Calculated properties

compound & symmetry & case & theory & remark & result \\
\hline
InSiTe3 & P-31m, #162 & Li on the Te site (LiTe), substituted fraction x = 1/18 & HSE06 & - & calculated widest band gap in the vicinity of the Fermi level 0.627 eV; calculated gap between the highest occupied and lowest unoccupied levels 0.000 eV \\
scheelite-type ZrGeO4 & - & Sc on the Ge site (ScGe), substituted fraction x = 1/8 & PBEsol & - & calculated widest band gap in the vicinity of the Fermi level 3.804 eV; calculated gap between the highest occupied and lowest unoccupied levels 0.000 eV \\
YNiSn & P31m, #157 & Al on the Sn site (AlSn), substituted fraction x = 1/9 & PBEsol & - & electronic density of states near the Fermi level (within about 0.4 eV) 0.491 states/eV per atom \\
Y2FeGa6 & - & (111) film, about 15 Å thick (on the ordered crystal's own axes), with Zn for the outermost Ga & HSE06 & - & calculated band gap E_g 0.00 eV \\
Sr6Sb3O2 & I4/mmm, #139 & (101)-oriented surface, film 9.7 angstroms in thickness & r2SCAN & - & electronic density of states near the Fermi level (within about 0.2 eV) 0.768 states/eV per atom \\
Pd5AuAl6 & P2/m, #10 & In on the Pd site (InPd) (site 2 of 3), substituted fraction x = 1/20 & r2SCAN+SOC & - & electronic density of states near the Fermi level (within about 0.4 eV) 0.242 states/eV per atom \\
TiTa5Pt2 & P-4m2, #115 & neutral H interstitial (H_{i}), supercell size: 32 atoms, reference: pure elements & HSE06 & doubtful: it includes the strain energy of another functional's geometry & defect formation energy 0.24 eV \\
MgMnBi2S4Cl2 & C2/m, #12 & - & PBEsol & not the ground state & transverse wave speed c_T in a polycrystalline solid 2.183 km s⁻¹; Debye characteristic temperature from elastic data 258.5 K \\
ZrInSb2 & Amm2, #38 & (010)-oriented surface, film 7.9 angstroms in thickness & SCAN+rVV10 & - & E_vac − E_F 4.48 eV \\
Sc4Au3Ge & R-3m, #166 & - & PBEsol & - & frequency of the lowest Γ-point optical mode (negative values denote imaginary frequencies) 34.31 cm⁻¹ \\
Co4Cu & I4/m, #87 & (110)-oriented surface, film 11.7 angstroms in thickness & PBEsol & - & electronic density of states near the Fermi level (within about 0.2 eV) 1.007 states/eV per atom; degree of spin polarisation around E_F -66.87 %; maximum atom-resolved spin moment 1.939 Bohr magnetons \\
Cs4RbKAs2 & P-6m2, #187 & - & PBEsol & doubtful: the average over energy may be far from the value at the Fermi level itself, and can even change the other way & electronic density of states near the Fermi level (within about 0.4 eV) 0.631 states/eV per atom \\
Co4Pt4Ni & I4/mmm, #139 & (110)-oriented surface, film 11.2 angstroms in thickness & LDA & - & electronic density of states near the Fermi level (within about 0.2 eV) 1.361 states/eV per atom; degree of spin polarisation around E_F -54.93 %; maximum atom-resolved spin moment 1.911 Bohr magnetons \\
MgLaSn6 & P4/mmm, #123 & - & r2SCAN & - & cell parameter a 6.908 Å; unit cell dimension c 4.447 Å \\
In3Ga2P4Sb & Cm, #8 & (010)-oriented surface, film 8.2 angstroms in thickness & MACE-MPA-0 (machine-learned potential) & - & surface energy σ 0.52 J m⁻² \\
Gd2CoAl4Ge2 & I4/mmm, #139 & (100)-oriented surface, film 4.1 angstroms in thickness & HSE12s & - & total magnetic moment per atom 1.83 μB per atom \\
Co5BSi2 & I4/mcm, #140 & (101)-oriented surface, film 3.8 angstroms in thickness & SevenNet-l3i5 (machine-learned potential) & - & surface energy σ 1.97 J m⁻² \\
Ba3NiSb2O9 & P-3m1, #164 & - & r2SCAN+rVV10 & - & maximum atom-resolved spin moment 1.710 Bohr magnetons \\
TiSi4C5 & I-4, #82 & neutral Si-on-C antisite defect (SiC) (next to 3 Si and 1 Ti), supercell of 40 atoms & DD-RSH-CAM & - & calculated widest band gap in the vicinity of the Fermi level 1.881 eV; calculated gap between the highest occupied and lowest unoccupied levels 1.881 eV \\
U3Pd3Sb4 & I-43d, #220 & Sn on the Sb site (SnSb), substituted fraction x = 1/16 & PBEsol & - & total magnetization of the cell 23 Bohr magnetons; maximum atom-resolved spin moment 1.901 Bohr magnetons \\
Cd3Hg5Se8 & Pm, #6 & Bi on the Cd site (BiCd) (site 1 of 3), substituted fraction x = 1/6 & AM05 & doubtful: it includes the strain energy of another functional's geometry & energy of substitution 1.40 eV \\
NbPtSi & Pnma, #62 & - & PBEsol & - & electronic density of states near the Fermi level (within about 0.4 eV) 0.578 states/eV per atom \\
ZrCrB & P4/nmm & neutral Zr vacancy, 24-atom cell, from the pure elements & optB88-vdW & doubtful: it includes the strain energy of another functional's geometry & defect formation energy 4.58 eV \\
MgSn2Sb2 & Cmc21 & - & PBEsol & - & bulk elastic modulus 35 GPa \\
Ni3Fe5 & Cmmm, #65 & - & PET-OMat-S (machine-learned potential) & - & Debye characteristic temperature from elastic data 364.1 K \\
La5Ag4Al & P4/mmm, #123 & (110)-oriented surface, film 10.6 angstroms in thickness & r2SCAN & - & E_vac − E_F 2.83 eV \\
YNi4GaAl2 & R-3m, #166 & (11-20)-oriented surface, film 8.0 angstroms in thickness & PBEsol & - & calculated band gap E_g 0.00 eV \\
Pb5Se4Te & I4/mmm & - & BEEF-vdW & - & m_e* 0.15 m_0 \\
Mg2AuAg & - & thin film exposing the (110) face, ~9 Å thick, outermost Ag replaced by Pd & rev-vdW-DF2 & doubtful: the k-mesh, or the interpolation on it, may be too coarse & E_vac − E_F 4.25 eV \\
HfTe & - & thin film exposing the (11-20) face, ~7 Å thick, outermost Te replaced by S & r2SCAN & - & electron affinity 3.39 eV \\
Ba2AgSi & R3m, #160 & (11-20)-oriented surface, film 6.8 angstroms in thickness & r2SCAN & - & E_vac − E_F 2.55 eV \\
Mg2Ta2Ir3 & R-3m, #166 & Pt on the Ir site (PtIr) (11-fold site), substituted fraction x = 1/12 & r2SCAN-L & - & electronic density of states near the Fermi level (within about 0.4 eV) 0.378 states/eV per atom \\